Na4InI5 (Immm, orthorhombic)
functional: PBEsol
B0: 17 GPa